At the revTPSS level, YInN₂ (yttrium indium nitride) (space group R3̄m, No. 166) shows a ΔE vs. P3̄m1 order of -11.26 meV/atom.
According to revPBE, TiNbAlC (titanium niobium aluminum carbide) (space group P6̄m2, No. 187) (P-6m2 order with 0% unlike pairs) (remark: doubtful: it includes the strain energy of another functional's geometry) has a ΔE vs. P3̄m1 order of 2.513 meV/atom.
At the r²SCAN level, HfNb3S8 (space group P2/m) (remark: doubtful: it includes the strain energy of another functional's geometry) shows a ΔE vs. P3̄m1 order of 0.041 meV/atom.
At the PBE+U level, ScCu2GaO4 (space group P312) (remark: doubtful: it includes the strain energy of another functional's geometry) shows a ΔE vs. P3̄m1 order of 10.84 meV/atom.